Relaxed structures from a DFT study of Al on Si's site at the C core of the Frank partial of vacancy type in SiC (P63mc)

They can include metastable forms and reference structures, such as a clean host or a free molecule. Learned potentials proposed many of the starting structures, and made any amorphous part.

The defect in the dipole's cell (AlC360Si359, charge -1), relaxed in r2SCAN:
720
Lattice="15.9459 -19.0004 0.0069 16.0182 19.0004 0.1043 0 0 12.3107" pbc="T T T"
Si 19.473 -8.435 0.048
C 21.25 -8.993 0.051
C 14.196 -6.489 0.051
C 19.479 -6.545 0.072
Si 15.982 -5.93 0.069
Si 21.235 -5.867 0.075
C 16.031 -4.06 0.106
C 21.252 -3.999 0.095
C 10.71 -3.709 0.069
Si 17.794 -3.437 0.111
Si 12.549 -3.337 0.105
Si 21.25 3.991 0.148
C 10.694 5.607 0.117
Si 7.137 5.753 0.053
C 16.013 5.93 0.124
C 21.277 5.852 0.107
Si 12.454 6.371 0.12
Si 17.771 6.571 0.116
C 7.123 7.669 0.074
C 12.471 8.254 0.098
C 17.77 8.464 0.091
Si 10.661 8.683 0.085
Si 15.991 9.077 0.091
C 10.665 10.567 0.067
C 17.874 -1.564 0.151
C 12.695 -1.515 0.188
Si 10.98 -0.873 0.236
Si 16.133 -0.935 0.162
Si 21.359 -0.914 0.152
C 16.129 0.93 0.195
Si 14.39 1.551 0.209
Si 19.541 1.552 0.224
C 9.04 2.855 0.192
C 14.297 3.41 0.164
C 19.495 3.422 0.157
Si 10.728 3.739 0.166
Si 16.032 4.056 0.154
C 11.06 0.907 0.296
C 21.278 0.917 0.306
Si 9.237 1.038 0.406
Si 6.362 0.234 1.22
C 4.49 -0.359 1.343
C 25.256 0.461 1.345
C 7.998 -3.317 1.406
C 2.624 -2.902 1.443
Si 4.456 -2.303 1.415
Si 0.784 0.322 1.423
C 16.775 -16.755 1.469
C 18.619 -14.204 1.516
C 13.232 -14.038 1.499
Si 15.033 -13.49 1.511
Si 20.417 -13.528 1.538
C 15.042 -11.571 1.541
C 9.731 -11.097 1.517
Si 13.287 -10.822 1.535
C 7.945 -8.385 1.501
Si 11.514 -8.146 1.538
C 6.164 -5.673 1.476
Si 7.97 -5.219 1.461
Si 24.227 -1.104 1.538
C 30.886 -0.308 1.536
Si 27.183 0.531 1.477
C 6.35 2.278 1.476
Si 2.66 2.873 1.466
C 20.402 -11.592 1.572
Si 18.611 -11.001 1.56
C 18.598 -9.098 1.58
C 13.266 -8.931 1.554
C 23.926 -8.742 1.602
Si 16.831 -8.458 1.577
Si 22.118 -8.307 1.595
C 16.844 -6.568 1.604
C 22.117 -6.436 1.61
C 11.52 -6.265 1.557
Si 18.61 -5.937 1.614
Si 13.339 -5.832 1.592
Si 23.865 -5.712 1.6
C 18.646 -4.064 1.643
C 13.399 -3.984 1.64
C 23.842 -3.89 1.598
Si 20.396 -3.405 1.642
Si 9.817 -3.009 1.612
Si 25.496 -2.977 1.592
C 29.106 -2.934 1.566
C 27.363 2.521 1.561
Si 29.186 3.026 1.573
Si 8.056 3.306 1.634
Si 23.878 3.802 1.577
C 8.033 5.225 1.619
C 23.934 5.648 1.588
Si 25.755 6.005 1.6
Si 9.778 6.096 1.644
Si 20.416 6.51 1.643
C 9.798 7.984 1.628
Si 7.981 8.376 1.606
C 15.125 8.423 1.635
C 20.419 8.392 1.621
Si 23.995 8.726 1.608
Si 13.329 8.939 1.631
Si 18.655 9.078 1.625
C 13.32 10.841 1.608
C 18.642 10.977 1.606
Si 11.51 11.298 1.602
Si 22.202 11.419 1.602
Si 16.857 11.633 1.603
C 11.495 13.215 1.589
C 16.839 13.555 1.582
Si 13.215 14.087 1.58
Si 18.637 14.175 1.575
Si 14.968 16.754 1.553
Si 15.182 -3.417 1.651
C 15.279 -1.554 1.7
C 20.491 -1.543 1.684
Si 13.55 -0.915 1.725
Si 18.732 -0.937 1.695
Si 16.96 1.562 1.734
C 11.695 3.323 1.714
C 16.899 3.439 1.697
C 22.094 3.361 1.691
Si 13.416 3.989 1.701
Si 18.643 4.056 1.692
C 13.377 5.842 1.664
C 18.643 5.932 1.659
Si 15.126 6.536 1.659
C 9.952 -1.182 1.808
C 13.574 0.926 1.76
C 18.699 0.928 1.753
Si 11.832 1.508 1.808
Si 22.168 1.515 1.884
C 8.768 -0.069 2.049
C 7.282 -0.56 2.614
Si 24.477 1.276 2.831
Si 7.181 -2.505 2.9
Si 3.567 0.305 2.914
C 14.036 -16.692 3.003
Si 15.871 -16.099 3.012
C 15.913 -14.174 3.045
Si 12.383 -13.297 3.043
Si 8.847 -7.846 3.04
C 8.832 -5.948 3.018
Si 5.312 -4.944 3.006
C 5.344 -3.003 2.966
C 1.714 -0.326 2.952
C 28.055 -0.27 3.039
C 3.583 2.235 2.997
Si 5.409 2.903 3.019
Si 17.717 -13.559 3.059
C 17.717 -11.638 3.092
C 12.384 -11.383 3.069
Si 15.944 -10.971 3.086
Si 21.266 -10.889 3.12
Si 10.638 -10.567 3.059
C 15.936 -9.075 3.108
C 21.252 -8.997 3.128
C 10.6 -8.677 3.07
Si 14.179 -8.366 3.101
Si 19.474 -8.437 3.126
Si 24.799 -8.041 3.14
C 14.196 -6.489 3.129
C 19.48 -6.547 3.15
C 24.8 -6.168 3.139
Si 15.982 -5.93 3.147
Si 10.661 -5.57 3.096
Si 26.52 -5.269 3.134
C 10.71 -3.709 3.147
Si 22.99 -3.317 3.136
C 26.491 -3.338 3.128
Si 28.155 -2.334 3.099
C 23.155 -1.42 3.11
Si 29.957 0.355 3.071
C 24.697 3.094 3.094
Si 26.542 3.326 3.11
C 5.385 4.869 3.077
C 26.601 5.248 3.134
Si 7.122 5.746 3.14
Si 23.076 6.332 3.139
C 7.127 7.657 3.143
C 23.078 8.206 3.145
C 10.664 10.564 3.143
C 21.304 10.848 3.143
C 15.974 10.982 3.147
Si 14.174 11.551 3.142
Si 19.538 11.589 3.141
C 14.146 13.494 3.122
C 19.527 13.508 3.119
Si 15.927 14.188 3.117
C 15.9 16.117 3.095
Si 17.726 16.751 3.083
Si 21.235 -5.867 3.152
C 16.031 -4.06 3.184
C 21.252 -3.999 3.173
Si 17.794 -3.437 3.189
Si 12.548 -3.335 3.183
C 17.874 -1.564 3.229
Si 16.133 -0.935 3.24
Si 21.358 -0.914 3.229
C 8.99 2.869 3.213
C 14.303 3.41 3.244
C 19.496 3.422 3.235
Si 10.736 3.744 3.234
Si 21.25 3.991 3.225
Si 16.036 4.057 3.233
C 10.692 5.606 3.195
C 16.014 5.931 3.202
C 21.278 5.853 3.184
Si 12.458 6.372 3.197
Si 17.772 6.572 3.194
C 12.469 8.253 3.175
C 17.77 8.464 3.169
Si 10.659 8.679 3.163
Si 21.322 8.959 3.156
Si 15.992 9.078 3.169
C 12.692 -1.511 3.267
Si 10.979 -0.867 3.315
C 16.13 0.93 3.274
Si 14.392 1.551 3.288
Si 19.541 1.552 3.302
C 11.046 0.919 3.374
C 21.278 0.917 3.384
Si 9.223 1.029 3.478
Si 6.358 0.233 4.301
C 4.49 -0.358 4.421
C 25.255 0.461 4.423
C 16.779 -16.754 4.544
Si 7.97 -5.22 4.54
C 7.998 -3.317 4.484
C 2.625 -2.901 4.52
Si 4.457 -2.303 4.494
Si 0.787 0.323 4.5
Si 2.666 2.875 4.543
C 18.618 -14.202 4.595
C 13.233 -14.038 4.576
Si 15.033 -13.489 4.588
Si 20.411 -13.523 4.623
C 15.042 -11.57 4.619
C 9.731 -11.097 4.595
Si 18.61 -10.999 4.638
Si 13.287 -10.822 4.613
C 13.266 -8.931 4.632
C 7.945 -8.385 4.578
Si 11.514 -8.146 4.616
C 11.52 -6.265 4.635
C 6.164 -5.673 4.553
C 29.107 -2.933 4.643
Si 24.227 -1.104 4.616
C 30.888 -0.307 4.613
Si 27.183 0.531 4.555
C 6.347 2.283 4.553
C 27.362 2.522 4.639
Si 14.969 16.755 4.631
C 20.401 -11.59 4.65
C 18.598 -9.097 4.658
C 23.925 -8.746 4.678
Si 16.831 -8.458 4.654
Si 22.118 -8.308 4.673
C 16.844 -6.568 4.682
C 22.117 -6.437 4.688
Si 18.61 -5.938 4.692
Si 13.339 -5.831 4.67
Si 23.865 -5.711 4.678
C 18.646 -4.064 4.721
C 13.398 -3.983 4.717
C 23.842 -3.89 4.675
Si 15.182 -3.417 4.729
Si 20.396 -3.405 4.72
Si 9.817 -3.008 4.689
Si 25.495 -2.977 4.669
Si 29.185 3.026 4.651
Si 8.04 3.31 4.713
Si 23.878 3.802 4.655
C 8.029 5.223 4.695
C 23.934 5.648 4.666
C 13.376 5.841 4.741
C 18.644 5.933 4.736
Si 25.755 6.005 4.678
Si 9.778 6.095 4.724
Si 15.126 6.536 4.737
Si 20.416 6.51 4.721
C 9.798 7.982 4.706
Si 7.982 8.373 4.683
C 15.125 8.423 4.712
C 20.419 8.393 4.699
Si 23.995 8.726 4.685
Si 13.328 8.939 4.709
Si 18.656 9.079 4.703
C 13.32 10.841 4.685
C 18.642 10.977 4.684
Si 11.51 11.297 4.679
Si 22.202 11.419 4.679
Si 16.857 11.634 4.681
C 11.495 13.214 4.666
C 16.84 13.556 4.66
Si 13.216 14.087 4.658
Si 18.638 14.176 4.653
C 15.278 -1.553 4.777
C 20.491 -1.543 4.762
Si 13.549 -0.914 4.804
Si 18.732 -0.937 4.773
C 13.571 0.927 4.837
C 18.699 0.928 4.831
Si 16.961 1.562 4.812
C 11.685 3.323 4.786
C 16.902 3.439 4.775
C 22.094 3.361 4.768
Si 13.413 3.989 4.776
Si 18.645 4.056 4.77
C 9.951 -1.179 4.885
Si 11.828 1.508 4.889
Si 22.168 1.515 4.962
C 8.765 -0.066 5.128
C 7.282 -0.559 5.69
Si 24.477 1.276 5.909
C 5.344 -3.003 6.044
Si 7.181 -2.505 5.978
C 1.714 -0.326 6.03
Si 3.566 0.305 5.994
C 14.036 -16.692 6.079
Si 15.87 -16.099 6.088
C 15.913 -14.174 6.123
Si 17.717 -13.559 6.139
Si 12.383 -13.297 6.12
C 12.384 -11.383 6.147
Si 10.638 -10.567 6.137
C 10.6 -8.677 6.148
Si 8.847 -7.846 6.117
C 8.832 -5.949 6.096
Si 5.312 -4.944 6.085
C 28.055 -0.27 6.116
Si 29.956 0.355 6.148
C 3.583 2.235 6.074
Si 5.408 2.903 6.104
C 17.717 -11.638 6.17
Si 15.944 -10.971 6.164
Si 21.266 -10.888 6.199
C 15.936 -9.075 6.186
C 21.252 -8.997 6.207
Si 14.179 -8.366 6.178
Si 19.474 -8.436 6.204
Si 24.799 -8.041 6.218
C 14.196 -6.489 6.206
C 19.48 -6.547 6.227
C 24.8 -6.168 6.215
Si 15.982 -5.93 6.224
Si 21.235 -5.867 6.23
Si 10.661 -5.57 6.173
Si 26.52 -5.269 6.211
C 10.709 -3.709 6.224
Si 22.99 -3.317 6.213
C 26.491 -3.338 6.205
Si 28.155 -2.334 6.177
C 23.155 -1.42 6.187
C 24.697 3.094 6.172
Si 26.543 3.326 6.188
C 5.385 4.869 6.156
C 26.601 5.248 6.212
Si 7.122 5.747 6.224
Si 23.076 6.332 6.217
C 7.127 7.658 6.217
C 23.078 8.206 6.223
C 17.77 8.464 6.246
Si 10.659 8.68 6.243
Si 21.322 8.959 6.233
Si 15.992 9.078 6.246
C 10.664 10.564 6.22
C 21.304 10.848 6.221
C 15.974 10.982 6.224
Si 14.174 11.551 6.22
Si 19.538 11.589 6.219
C 14.146 13.494 6.2
C 19.527 13.508 6.196
Si 15.927 14.188 6.195
C 15.899 16.117 6.172
Si 17.725 16.751 6.161
C 16.031 -4.059 6.261
C 21.252 -3.999 6.25
Si 17.794 -3.437 6.266
Si 12.548 -3.334 6.261
C 17.874 -1.564 6.307
C 12.691 -1.51 6.344
Si 16.133 -0.935 6.318
Si 21.359 -0.914 6.307
C 8.987 2.869 6.264
C 14.302 3.411 6.318
C 19.496 3.423 6.313
Si 10.735 3.745 6.312
Si 21.25 3.992 6.303
Si 16.036 4.057 6.309
C 10.692 5.607 6.271
C 16.014 5.931 6.279
C 21.278 5.853 6.262
Si 12.458 6.373 6.276
Si 17.772 6.572 6.271
C 12.469 8.254 6.252
Si 10.978 -0.866 6.396
C 16.129 0.93 6.35
Si 14.391 1.551 6.366
Si 19.541 1.552 6.38
C 11.044 0.921 6.455
C 21.278 0.916 6.462
Si 9.22 1.032 6.56
Si 6.358 0.233 7.383
C 4.488 -0.36 7.5
C 25.255 0.461 7.5
C 16.773 -16.755 7.619
C 6.164 -5.673 7.631
Si 7.97 -5.22 7.617
C 7.997 -3.318 7.562
C 2.624 -2.903 7.598
Si 4.455 -2.304 7.573
Si 0.784 0.322 7.577
Si 27.183 0.531 7.633
C 6.349 2.278 7.629
Si 2.658 2.873 7.62
C 18.618 -14.204 7.673
C 13.232 -14.038 7.654
Si 15.033 -13.49 7.666
Si 20.416 -13.528 7.707
C 15.042 -11.571 7.697
C 20.402 -11.592 7.729
C 9.731 -11.097 7.673
Si 18.611 -11.001 7.716
Si 13.287 -10.822 7.691
C 18.598 -9.098 7.736
C 13.266 -8.931 7.71
Si 16.831 -8.458 7.732
C 7.945 -8.385 7.656
Si 11.514 -8.146 7.694
C 11.52 -6.265 7.712
Si 13.339 -5.831 7.747
Si 25.496 -2.977 7.747
C 29.106 -2.934 7.72
Si 24.228 -1.104 7.694
C 30.886 -0.308 7.69
C 27.363 2.521 7.716
Si 29.185 3.026 7.728
Si 23.878 3.802 7.732
C 23.934 5.648 7.743
C 11.495 13.215 7.743
C 16.839 13.555 7.737
Si 13.215 14.087 7.735
Si 18.637 14.175 7.731
Si 14.968 16.754 7.708
C 23.925 -8.742 7.753
Si 22.118 -8.306 7.751
C 16.844 -6.568 7.759
C 22.117 -6.436 7.766
Si 18.61 -5.937 7.769
Si 23.865 -5.712 7.756
C 18.646 -4.064 7.798
C 13.398 -3.983 7.795
C 23.842 -3.89 7.753
Si 15.181 -3.417 7.806
Si 20.396 -3.405 7.798
Si 9.816 -3.009 7.767
C 20.491 -1.543 7.839
Si 8.054 3.308 7.792
C 22.094 3.361 7.846
Si 18.643 4.056 7.848
C 8.032 5.226 7.769
C 13.377 5.843 7.818
C 18.643 5.932 7.814
Si 25.755 6.005 7.756
Si 9.778 6.097 7.804
Si 15.126 6.536 7.814
Si 20.416 6.51 7.799
C 9.798 7.985 7.784
Si 7.981 8.377 7.759
C 15.125 8.423 7.789
C 20.419 8.392 7.777
Si 23.995 8.726 7.763
Si 13.329 8.939 7.787
Si 18.655 9.078 7.781
C 13.32 10.841 7.762
C 18.642 10.977 7.761
Si 11.51 11.298 7.756
Si 22.202 11.419 7.757
Si 16.857 11.633 7.759
C 15.278 -1.553 7.855
Si 13.548 -0.914 7.882
Si 18.732 -0.937 7.85
C 13.571 0.927 7.913
C 18.699 0.928 7.908
Si 16.96 1.562 7.889
C 11.693 3.326 7.859
C 16.899 3.439 7.853
Si 13.414 3.99 7.852
C 9.949 -1.182 7.962
Si 11.829 1.512 7.969
Si 22.168 1.515 8.039
C 8.763 -0.072 8.208
C 7.278 -0.564 8.769
Si 24.477 1.276 8.987
C 5.342 -3.006 9.122
Si 7.178 -2.503 9.054
C 1.707 -0.33 9.107
Si 3.557 0.299 9.072
C 3.566 2.23 9.144
C 14.036 -16.693 9.158
Si 15.871 -16.1 9.166
C 15.913 -14.174 9.2
Si 17.717 -13.56 9.216
Si 12.383 -13.297 9.198
C 17.718 -11.639 9.248
C 12.384 -11.384 9.225
Si 15.945 -10.971 9.242
Si 10.638 -10.567 9.215
C 10.6 -8.677 9.226
Si 8.847 -7.846 9.195
C 8.832 -5.949 9.174
Si 5.311 -4.945 9.162
C 28.054 -0.27 9.194
Si 29.956 0.355 9.226
Si 5.399 2.878 9.187
C 24.698 3.094 9.25
C 5.393 4.86 9.237
C 15.897 16.115 9.25
Si 17.722 16.748 9.239
Si 21.267 -10.885 9.274
C 15.936 -9.075 9.263
C 21.25 -8.993 9.284
Si 14.179 -8.366 9.256
Si 19.473 -8.435 9.282
Si 24.798 -8.042 9.296
C 14.196 -6.489 9.283
C 19.479 -6.545 9.305
C 24.799 -6.168 9.293
Si 15.982 -5.93 9.302
Si 21.235 -5.866 9.308
Si 10.66 -5.57 9.251
Si 26.52 -5.27 9.289
C 16.031 -4.06 9.339
C 21.252 -3.999 9.328
C 10.709 -3.709 9.302
Si 17.794 -3.437 9.344
Si 12.547 -3.335 9.338
Si 22.99 -3.317 9.291
C 26.491 -3.338 9.283
Si 28.155 -2.334 9.254
C 23.155 -1.42 9.265
C 9.03 2.855 9.282
Si 26.543 3.326 9.266
C 26.601 5.248 9.29
C 10.695 5.609 9.348
Si 7.137 5.753 9.31
C 21.277 5.852 9.34
Si 23.075 6.332 9.294
Si 17.771 6.571 9.349
C 7.124 7.67 9.287
C 23.078 8.206 9.301
C 12.471 8.254 9.329
C 17.77 8.464 9.324
Si 10.661 8.683 9.321
Si 21.322 8.959 9.311
Si 15.991 9.077 9.324
C 10.665 10.567 9.296
C 21.304 10.848 9.298
C 15.974 10.981 9.302
Si 14.173 11.551 9.298
Si 19.538 11.588 9.296
C 14.145 13.493 9.277
C 19.526 13.506 9.274
Si 15.926 14.186 9.273
C 17.874 -1.564 9.384
C 12.69 -1.512 9.422
Si 16.133 -0.934 9.396
Si 21.359 -0.914 9.385
C 16.129 0.93 9.428
Si 14.39 1.551 9.443
C 14.298 3.411 9.398
C 19.495 3.422 9.391
Si 10.72 3.741 9.381
Si 21.25 3.991 9.381
Si 16.032 4.056 9.388
C 16.013 5.931 9.357
Si 12.455 6.371 9.352
Si 10.975 -0.866 9.473
C 11.051 0.915 9.531
C 21.278 0.917 9.539
Si 19.541 1.552 9.457
Si 9.224 1.051 9.622
Si 6.325 0.237 10.465
C 7.996 -3.317 10.639
Si 4.446 -2.31 10.649
C 4.471 -0.38 10.577
C 25.255 0.461 10.578
C 16.775 -16.756 10.699
C 13.232 -14.038 10.732
Si 15.033 -13.49 10.744
C 7.945 -8.385 10.734
C 6.164 -5.673 10.709
Si 7.969 -5.219 10.695
C 2.618 -2.91 10.676
Si 0.783 0.321 10.656
Si 27.183 0.531 10.71
C 6.267 2.196 10.697
Si 2.662 2.871 10.699
C 18.619 -14.204 10.75
Si 20.418 -13.528 10.778
C 15.042 -11.571 10.774
C 20.404 -11.59 10.806
C 9.731 -11.097 10.75
Si 18.613 -11 10.793
Si 13.287 -10.822 10.768
C 18.598 -9.098 10.813
C 13.266 -8.931 10.787
C 23.925 -8.745 10.833
Si 16.831 -8.458 10.81
Si 22.119 -8.307 10.828
Si 11.514 -8.146 10.771
C 16.844 -6.568 10.837
C 22.117 -6.436 10.843
C 11.52 -6.265 10.79
Si 18.609 -5.937 10.847
Si 13.339 -5.832 10.825
Si 23.865 -5.712 10.833
C 23.842 -3.89 10.83
Si 9.815 -3.006 10.844
Si 25.496 -2.978 10.825
C 29.105 -2.934 10.798
Si 24.228 -1.104 10.771
C 30.885 -0.308 10.768
C 27.363 2.521 10.794
Si 29.185 3.026 10.806
Si 23.878 3.802 10.81
C 8.054 5.308 10.848
C 23.934 5.648 10.821
Si 25.755 6.005 10.833
Si 7.984 8.369 10.838
Si 23.995 8.726 10.841
C 13.319 10.841 10.841
C 18.641 10.976 10.839
Si 11.51 11.298 10.835
Si 22.202 11.419 10.835
Si 16.856 11.632 10.837
C 11.495 13.215 10.822
C 16.837 13.553 10.815
Si 13.215 14.087 10.813
Si 18.634 14.171 10.808
Si 14.967 16.753 10.786
C 18.646 -4.063 10.876
C 13.399 -3.985 10.872
Si 15.182 -3.417 10.883
Si 20.396 -3.405 10.875
C 15.278 -1.554 10.932
C 20.491 -1.543 10.917
Si 18.732 -0.937 10.928
Al 8.014 3.3 10.875
C 11.677 3.322 10.94
C 16.899 3.439 10.93
C 22.094 3.361 10.924
Si 13.404 3.988 10.931
Si 18.642 4.056 10.925
C 13.374 5.841 10.897
C 18.643 5.932 10.892
Si 9.772 6.105 10.879
Si 15.124 6.535 10.892
Si 20.416 6.51 10.877
C 9.806 7.995 10.861
C 15.125 8.422 10.868
C 20.419 8.392 10.854
Si 13.329 8.939 10.864
Si 18.655 9.078 10.858
C 9.945 -1.178 11.04
Si 13.549 -0.914 10.958
C 13.573 0.927 10.991
C 18.699 0.928 10.986
Si 11.829 1.508 11.043
Si 16.96 1.562 10.967
Si 22.168 1.515 11.117
C 8.761 -0.06 11.287
C 7.277 -0.557 11.846
Si 7.178 -2.501 12.131
Si 3.559 0.299 12.148
Si 24.477 1.276 12.064
C 14.036 -16.693 12.236
Si 15.871 -16.1 12.245
Si 5.311 -4.944 12.24
C 5.342 -3.005 12.199
C 1.708 -0.33 12.186
C 3.569 2.23 12.235
Si 5.404 2.876 12.239
C 15.913 -14.174 12.278
Si 17.717 -13.56 12.292
Si 12.383 -13.297 12.275
C 17.718 -11.639 12.324
C 12.384 -11.383 12.302
Si 15.945 -10.971 12.319
Si 10.638 -10.567 12.292
C 15.936 -9.075 12.341
C 10.6 -8.677 12.303
Si 14.179 -8.366 12.334
Si 8.847 -7.846 12.273
C 8.832 -5.948 12.251
Si 10.661 -5.569 12.328
Si 28.155 -2.334 12.332
C 23.155 -1.42 12.343
C 28.055 -0.27 12.272
Si 29.956 0.355 12.304
C 24.698 3.094 12.327
Si 26.543 3.326 12.343
C 5.394 4.859 12.304
C 15.897 16.115 12.328
Si 17.722 16.748 12.316
Si 21.267 -10.885 12.355
Si 24.798 -8.042 12.373
C 24.799 -6.168 12.371
Si 26.52 -5.27 12.367
Si 22.99 -3.317 12.369
C 26.491 -3.338 12.361
C 26.601 5.248 12.368
Si 23.075 6.332 12.372
C 23.078 8.206 12.378
Si 21.322 8.959 12.389
C 21.304 10.848 12.376
C 15.974 10.981 12.38
Si 14.173 11.551 12.375
Si 19.538 11.588 12.374
C 14.145 13.493 12.355
C 19.526 13.506 12.352
Si 15.926 14.187 12.35
